First-principles data

RbYbSb (P4/nmm, No. 129) / hybrid DFT (HSE06) / calculated band-gap energy: 1.8 eV
MgSiO3 (Pbca) / hybrid DFT (HSE06) / calculated band-gap energy: 6.8 eV [experiment: band gap = 8.8 eV (enstatite, 300 K, normal-incidence specular reflectance)]
Y6P5S (C2/m, No. 12) / DFT (r2SCAN) / calculated band-gap energy: 0.0 eV
Na2Ti9O19 (C2/m) / DFT (r2SCAN) / calculated band-gap energy: 2.7 eV
Mg2Pd5Sn (Pbam, No. 55) / hybrid DFT (HSE06) / calculated band-gap energy: 0.0 eV
SrHgBr4 (I41/a, No. 88) / r2SCAN+rVV10 / calculated band-gap energy: 2.6 eV
Sr3LaCr2Mo2O12 (Pm, No. 6) / hybrid DFT (HSE06) / calculated band-gap energy: 0.7 eV
Ba2ZnBiSb (P21/m, No. 11) / hybrid DFT (HSE06) / calculated band-gap energy: 0.3 eV
Ta2S3 (P6322, No. 182) / hybrid DFT (HSE06) / calculated band-gap energy: 0.5 eV
Rb2AcOsO6 (Fm-3m, No. 225) / hybrid DFT (HSE06) / calculated band-gap energy: 0.9 eV
ordered Hg0.2Cd0.8S (R3m, No. 160) / hybrid DFT (HSE06) / calculated band-gap energy: 1.5 eV
Co4AlS8 (F-43m, No. 216) / hybrid DFT (HSE06) / calculated band-gap energy: 0.0 eV
Sr3Al2Si3 (Cmcm) / hybrid DFT (HSE06) / calculated band-gap energy: 0.0 eV
BaDy2O4 (Pnma, No. 62) / hybrid DFT (HSE06) (remark: 4f levels left out) / calculated band-gap energy: 4.8 eV
HgAsS2 (C2, No. 5) / hybrid DFT (HSE06) / calculated band-gap energy: 1.8 eV
ordered Ba0.5Sr0.5Cu2V2O8 (I-42d, No. 122) / hybrid DFT (HSE06) / calculated band-gap energy: 3.5 eV